{"formula": "bare, unpassivated (0001) surface of the α polymorph of Al₂O₃", "case": "surface Al atom (bonded to 3 O, and to C of the adsorbate; 0.4 Å above the adsorbate-free surface's top heavy atom; one of 2 alike) beside intact adsorbed AlMe2(OiPr), adsorption density 0.73 nm⁻²", "xc": "r²SCAN ΔSCF on r²SCAN+rVV10 geometries", "remark": "its lab check passed, but had no case like this; at best metastable, as a reacted form is lower", "core-level Al 2p3/2 binding-energy shift (relative to the substrate's own line) [eV]": 0.17, "initial-state part of the Al 2p3/2 shift (relative to the substrate's own line) [eV]": -0.07, "final-state (screening) part of the Al 2p3/2 shift (relative to the substrate's own line) [eV]": 0.24}
{"formula": "bare AlN(10-10)", "case": "surface Al atom (bonded to 3 N, and to N of the adsorbate; level with the adsorbate-free surface's top heavy atom) beside intact adsorbed HNMe2, coverage 1.08 per nm²", "xc": "HSE06 ΔSCF on r²SCAN+rVV10 geometries", "remark": "its lab check passed, but had no case like this", "core-level Al 2p3/2 binding-energy shift (relative to the substrate's own line) [eV]": 0.27}
{"formula": "bare NiAl(110)", "case": "surface Al atom (bonded to 6 Ni and 4 Al, and to F of the adsorbate; 0.1 Å above the adsorbate-free surface's top heavy atom; Al-Ni 2.46 to 2.65 Å, Al-Al 2.75 to 2.99 Å, Al-adsorbate F 1.87 Å; one of 2 alike) beside reacted SF6 (split into F3S (on Ni) and 3 × F (on Al)), coverage 1.08 per nm²", "xc": "RPBE ΔSCF on r²SCAN+rVV10 geometries", "remark": "its lab check passed, but had no case like this; other products may be lower", "core-level Al 2p3/2 binding-energy shift (relative to the substrate's own line) [eV]": 0.45}
{"formula": "RuAl(110) (clean surface)", "case": "surface Al atom (bonded to 6 Ru and 4 Al, and to Ru of the adsorbate; level with the adsorbate-free surface's top heavy atom; one of 2 alike) beside intact adsorbed (2,4-dimethylpentadienyl)(ethylcyclopentadienyl)ruthenium, adsorption density 1.00 nm⁻²", "xc": "r²SCAN ΔSCF on r²SCAN+rVV10 geometries", "remark": "its lab check passed, but had no case like this; partly dissociated, with a bond stretched by over 18%", "core-level Al 2p3/2 binding-energy shift (relative to the substrate's own line) [eV]": 0.06, "initial-state part of the Al 2p3/2 shift (relative to the substrate's own line) [eV]": 0.19, "final-state (screening) part of the Al 2p3/2 shift (relative to the substrate's own line) [eV]": -0.13}
{"formula": "amorphous SiO2 with 4.1 OH per nm²", "case": "Al atom (bonded to 2 C and Cl, and to O of the surface) of intact adsorbed AlMe2Cl, coverage 0.69 per nm²", "xc": "r²SCAN ΔSCF on r²SCAN+rVV10 geometries", "remark": "not checked against measurements; one small patch, and a learned potential made the glass; the surface is metastable, as it has a lower form", "core-level Al 2p3/2 binding-energy shift (relative to Al bonded to 2 C and Cl in gaseous AlMe2Cl) [eV]": -1.60, "initial-state part of the Al 2p3/2 shift (relative to Al bonded to 2 C and Cl in gaseous AlMe2Cl) [eV]": -0.87, "final-state (screening) part of the Al 2p3/2 shift (relative to Al bonded to 2 C and Cl in gaseous AlMe2Cl) [eV]": -0.73}